Computed values

Compound & Space group & Case & Method & Remark & Result & measured \\
\hline
Li$_4$Ag$_2$PoTe$_2$ & P$\bar{3}$m1 & - & r2SCAN+D4 & - & bulk modulus 35 GPa & - \\
β-MnB(211) surface & - & - & DFT (r2SCAN) & - & surface energy 2.68 J/m2 & - \\
Ba$_2$Hg(BO$_3$)$_2$(010) surface & Pbcn & - & DFT (r2SCAN) & - & ionization potential 5.14 eV & - \\
GdRu$_2$Sb & Fm$\bar{3}$m & temperature: 300 & DFT (r2SCAN) & - & share of the heat-carrying phonons' scattering that is by four-phonon collisions at 300 K by the Boltzmann equation in r2SCAN 10.6 %; free path beyond which half of the heat is carried at 300 K by the Boltzmann equation in r2SCAN 19.9 nm; rise in the lattice thermal conductivity in r2SCAN at 300 K with one isotope of each element 8.3 % & - \\
CaNb$_2$O$_4$ & Pbcm & - & r2SCAN+rVV10 with independent particles and HSE06's gap, at 589 nm & - & birefringence at 589 nm, if that lies below the direct gap 1.270; refractive index at 589 nm, if that lies below the direct gap 3.10 & - \\
Tb11CdAuGe11O42 & P-3m1 & - & DFT (r2SCAN) & 4f moments left out & magnetic moment 0.00 μB/atom & - \\
Ti9Sn4O26 & C2/m & (201) surface & DFT (r2SCAN) & may be polar & surface energy 0.85 J/m2 & - \\
MnFeCo2 & Fm-3m & - & DFT (r2SCAN) & - & volume 11.5 Å³/atom & - \\
MoO$_3$ & R3m & - & r2SCAN+rVV10 & - & formation energy -2.06 eV/atom & MoO3 (Pnma): formation enthalpy -756 kJ/mol (298 K) \\
(C$_2$H$_6$)(CH$_4$)(HCl)$_2$(PBrF$_2$) & P1 & - & hybrid DFT (HSE06) & - & computed least direct gap 6.22 eV & - \\
TiGeCl$_6$(01$\bar{1}$5) surface & R3 & - & r2SCAN+rVV10 & - & surface energy 0.19 J/m2 & - \\
Hf$_3$Nb$_5$Cu$_3$ & I4mm & - & DFT (r2SCAN) & - & volume 17.3 Å³/atom & - \\
NaBiS2 & R-3m & - & DFT (r2SCAN) & - & shear modulus 28 GPa; Young's modulus 70 GPa & - \\
SrCuBS$_4$ & I4/mcm & - & DFT (r2SCAN) & - & density 3.10 g/cm³; cohesive energy 4.36 eV/atom & - \\
CuSn2Bi3 & Imm2 & - & r2SCAN+rVV10 & - & density 7.50 g/cm³; energy above competing phases 172 meV/atom; cohesive energy 2.95 eV/atom; states at Fermi level 0.16 per eV per atom & - \\
Dy$_2$Ni$_2$PbSb & P$\bar{4}$m2 & - & DFT (r2SCAN) & - & density 9.86 g/cm³; energy above competing phases 7 meV/atom; states at Fermi level 0.72 per eV per atom & - \\
anti-NiAs-type NbN(20$\bar{2}$1) surface & - & - & DFT (r2SCAN) & - & work function 3.67 eV & NbN (phase not stated): work function 3.92 eV \\
Mo$_2$C$_8$O$_2$NCl$_4$ & Amm2 & - & DFT (r2SCAN) & - & contrast of the reflectance between polarisations at 633 nm 57 points & - \\
MgMnNi4Ge2 & Fd-3m, #227 & - & DFT (r2SCAN) & - & magnetic moment 0.56 μB/atom & - \\
Mg$_3$Te$_2$I$_2$ & Pmn2$_1$ & - & DFT (r2SCAN) & - & electronic permittivity 4.37 & - \\
Be$_5$Te$_4$S & I$\bar{4}$ & temperature: 300 & r2SCAN+rVV10 & - & lattice thermal conductivity in its best direction at 300 K by the Boltzmann equation in r2SCAN 30.98 W/(m K); mean lattice thermal conductivity with one isotope of each element at 300 K by the Boltzmann equation in r2SCAN 36.95 W/(m K); share of the heat-carrying phonons' scattering that is by four-phonon collisions at 300 K by the Boltzmann equation in r2SCAN 4.4 %; free path beyond which half of the heat is carried at 300 K by the Boltzmann equation in r2SCAN 223.4 nm; lattice thermal conductivity along a at 300 K by the Boltzmann equation in r2SCAN 30.98 W/(m K); lattice thermal conductivity along b at 300 K by the Boltzmann equation in r2SCAN 30.98 W/(m K) & - \\
Ca2Mg3ZnP4 & P-3m1 & - & r2SCANh & - & magnetic moment 0.00 μB/atom & - \\
CaAl2Si2-type BaCd$_2$As$_2$ & - & - & r2SCAN+rVV10 & - & density 6.25 g/cm³; energy above competing phases -87 meV/atom; cohesive energy 3.00 eV/atom & - \\
Zn$_2$SiS$_4$ & I$\bar{4}$ & - & hybrid DFT (HSE06) & - & computed least direct gap 3.97 eV & - \\
La4SbO3SeF & P2 & gap: HSE06, wavelength: 193, period: 100, width: 30, height: 150 & r2SCAN with the gap of HSE06, with independent particles & - & film's refractive index n at 193 nm 1.97; film's extinction coefficient k at 193 nm 1.46 & - \\
(ClF$_2$)(PF$_6$) & C2/c & - & r2SCAN+rVV10 & - & magnetic moment 0.00 μB/atom & - \\
NH3OF4 & P1 & - & BSE on r2SCAN & - & linear dichroism of the O K edge 14.98 Mb; depth of the O K edge's first peak under the conduction band by the Bethe-Salpeter equation 7.3 eV & - \\
Zn$_4$GaAl$_7$ & P3m1 & - & phonons alone in r2SCAN, at 300 K & - & mean free path of electrons at 300 K in r2SCAN 14.0 nm & - \\
LiLu$_2$O$_2$(BO$_3$) & Pbam & - & HSE06, of the electrons alone, at long wavelengths & - & refractive index 1.792; birefringence 0.005 & - \\
BaLa$_2$Te$_4$(210) surface & Fd$\bar{3}$m & - & DFT (r2SCAN) & - & surface energy 0.44 J/m2 & - \\
HfCo$_7$ & P4/mmm & - & phonons alone in PBEsol, with the spins held in order, at 300 K & - & phonon-limited resistivity at 300 K 13.51 μΩ cm; phonon-limited mean free path of electrons at 300 K 20.0 nm & - \\
Si$_2$(CN$_2$)N$_2$(111) surface & Aea2 & - & r2SCAN+rVV10 & may be polar & surface energy 1.82 J/m2 & - \\